Simulation summary

We ran r²SCAN on Ag at the Σ5(001) twist GB in fcc Cu (solute coverage 1.56 atoms/nm²) (remark: this method missed its lab check) and found that its segregation energy at the most favorable segregation site, referenced to the lowest-energy bulk Cu site (negative means segregation is favorable) is -0.52 eV.